Formula & Theory & Enthalpy of reaction at 298 K [eV] \\
\hline
reaction MoBr4(g) + 2 H2O(g) → Mo(s) + O2(g) + 4 HBr(g) & CCSD(T) with measured sublimation enthalpies & 4.92 \\